Simulation summary

Task: estimate the r2SCAN+rVV10 result for the (213̄4) face of Ca1 P1 S1 Y1 [R3m].
Answer: E_surf 1.1 J/m²

Q: What does r2SCAN meta-GGA give for the (010) surface of MgTi2N3 [Immm]?
A: The E_surf is 1.3 J/m².

Q: What does r2SCAN meta-GGA give for the (013) face of Ag2 In1 S4 Sc1 [Imma] (remark: perhaps lowered by a distortion)?
A: The E_surf is 0.5 J/m².

Q: What does r2SCAN meta-GGA give for the (112) face of Hf2 Ni2 Sn1 [P4₂/mnm] (NM calculation)?
A: The E_surf is 1.9 J/m².

Task: estimate the r2SCAN meta-GGA result for the (010) face of Ba1 O6 Pb1 Po1 Zr1 [C2/c] (remark: perhaps lowered by a distortion).
Answer: E_surf 0.6 J/m²

Task: estimate the r2SCAN meta-GGA result for the (110) surface of HfCu4Si2 [P42/mnm].
Answer: E_surf 1.8 J/m²

Q: What does r2SCAN meta-GGA give for the (110) surface of Li8CuAg2AuSb4 [I-42m]?
A: The E_surf is 0.5 J/m².

Task: estimate the r2SCAN+U result for the (210) face of orthorhombic calcium manganite.
Answer: E_surf 1.6 J/m²

Q: What does r2SCAN+rVV10 give for the (310) face of Cu1 Sb2 [Fm3̄m]?
A: The E_surf is 0.4 J/m².

Q: What does r2SCAN+rVV10 give for the (001) face of Br1 Re1 S3 W1 [P1̄]?
A: The E_surf is 0.2 J/m².

Task: estimate the r2SCAN meta-GGA result for the (011) face of sodium zinc antimonide [Pbca].
Answer: E_surf 0.4 J/m²

Q: What does r2SCAN meta-GGA give for the (100) face of Ag1 Al2 In4 Li5 Te12 [I4̄]?
A: The E_surf is 0.5 J/m².

Q: What does r2SCAN meta-GGA give for the (221) face of Ge3 O8 Pb1 [Cmmm]?
A: The E_surf is 0.9 J/m².

Task: estimate the r2SCAN meta-GGA result for the (102) face of C1 La1 Ni1 [P4₂/mmc] (NM calculation).
Answer: E_surf 1.4 J/m²

Q: What does r2SCAN meta-GGA give for the (110) face of S1 Zr9 [Fddd]?
A: The E_surf is 1.6 J/m².

Task: estimate the r2SCAN meta-GGA result for the (031) face of C2 Ga5 Ge1 Ta10 [Amm2].
Answer: E_surf 2.4 J/m²

Q: What does r2SCAN meta-GGA give for the (11̄0) face of B2 Ge1 O13 Sb4 Si1 [P1]?
A: The E_surf is 0.2 J/m².

Q: What does r2SCAN meta-GGA give for the (010) surface of Pb2UO2(PO4)2 [P-1]?
A: The E_surf is 0.3 J/m².

Task: estimate the r2SCAN+rVV10 result for the (011̄3) face of cadmium chloride [P3̄m1].
Answer: E_surf 0.2 J/m²

Task: estimate the r2SCAN meta-GGA result for the (110) face of stannite CuZn₂GaS₄.
Answer: E_surf 0.6 J/m²

Q: What does r2SCAN meta-GGA give for the (110) face of N8 Nb3 Ti1 Y2 [Cm]?
A: The E_surf is 1.5 J/m².

Task: estimate the r2SCAN+rVV10 result for the (110) face of half-Heusler LiInSi.
Answer: E_surf 0.7 J/m²

Task: estimate the r2SCAN meta-GGA result for the (101̄7) face of B4 C2 Hf1 Ti3 [R3m].
Answer: E_surf 2.8 J/m²

Q: What does r2SCAN meta-GGA give for the (111̄) face of Cu11 Ge1 S15 Zn3 [Cm]?
A: The E_surf is 0.6 J/m².

Task: estimate the r2SCAN+rVV10 result for the (011̄8) face of Li1 S4 Sc3 [R3̄m].
Answer: E_surf 0.7 J/m²

Task: estimate the r2SCAN meta-GGA result for the (211) face of B4 Se3 Zn1 [P4̄3m] (remark: may be polar).
Answer: E_surf 0.1 J/m²

Task: estimate the r2SCAN meta-GGA result for the (100) face of Ba1 Cl2 F2 Zn1 [Cmc2₁].
Answer: E_surf 0.3 J/m²

Task: estimate the r2SCAN meta-GGA result for the (100) face of Al1 Hf1 In1 Si4 Y3 [Pm].
Answer: E_surf 1.0 J/m²

Task: estimate the r2SCAN meta-GGA result for the (112̄1) face of C40 niobium digermanide.
Answer: E_surf 1.5 J/m²

Task: estimate the r2SCAN meta-GGA result for the (110) face of Ir1 Si1 V6 [F4₁32].
Answer: E_surf 3.2 J/m²

Task: estimate the r2SCAN meta-GGA result for the (100) face of Be2 Co1 Ni1 [P4/mmm] (NM calculation).
Answer: E_surf 2.9 J/m²

Task: estimate the r2SCAN meta-GGA result for the (033̄2) face of Al1 O6 Sc1 Te1 [P321].
Answer: E_surf 1.5 J/m²